Simulation summary

r2SCAN predicts that BaRhIrCu (space group R3m, #160) has an electric field gradient (EFG) V_zz at rhodium nuclei of 4.39 ×10²¹ V/m².
r2SCAN gives NbRhPtCu (space group I-4m2, #119) an electric field gradient (EFG) V_zz at platinum nuclei of 5.02 ×10²¹ V/m² and an EFG asymmetry (Pt) of 0.00.
r2SCAN gives Fe5Pd6Pt (space group Immm) an electric field gradient (EFG) V_zz at platinum nuclei of -6.85 ×10²¹ V/m² and an EFG asymmetry (Pt) of 0.60.
r2SCAN predicts that BaMgPtGa2 (space group Imm2, #44) has an electric field gradient (EFG) V_zz at platinum nuclei of 24.0 ×10²¹ V/m² and an EFG asymmetry (Pt) of 0.03.